Computed values

underdense amorphous InGaZnO₄ of density 5.24 g/cm³, O atom (bonded to 1 In and 2 Zn; 2.68 Å from the defect) at an O vacancy holding two H (charge 0; as two H on metals; the missing O was bonded to 1 In, 1 Ga and 1 Zn; nearest metals Ga at 1.7 Å, Zn at 1.8 Å, In at 2.7 Å, Zn at 2.8 Å and In at 3.5 Å) by HSE06 on r2SCAN geometries (remark: such values missed their lab check; a learned potential made the glass) -> ¹⁷O quadrupolar coupling constant C_Q 5.07 MHz
amorphous mixed oxide of indium, gallium and zinc in the atomic proportions 4:2:3, O atom (bonded to 1 In, 1 Ga and 1 Zn; 3.83 Å from the defect) at an O vacancy holding one H (charge -1; as H on metal; the missing O was bonded to 2 In and 2 Zn; nearest metals Zn at 1.8 Å, Zn at 1.9 Å, In at 2.1 Å, In at 2.5 Å and Zn at 3.6 Å) by HSE06 on r2SCAN geometries (remark: such values missed their lab check; a learned potential made the glass; it may ionize in a larger cell; metals trap two of the electrons, and in HSE06 such forms are almost never as stable as charge +1; the sign means little, as η is near 1) -> ¹⁷O quadrupolar coupling constant C_Q 4.59 MHz
amorphous In-Ga-Zn oxide (In:Ga:Zn = 2:1:1), O atom (bonded to 2 In and 1 Ga; 3.57 Å from the defect) at an O vacancy (charge +2; the missing O was bonded to 2 In and 1 Zn; nearest metals In at 2.5 Å, In at 2.5 Å, Zn at 2.6 Å, Ga at 2.7 Å and Ga at 3.4 Å) by HSE06 on r2SCAN geometries (remark: such values missed their lab check; a learned potential made the glass) -> ¹⁷O quadrupolar coupling constant C_Q 4.20 MHz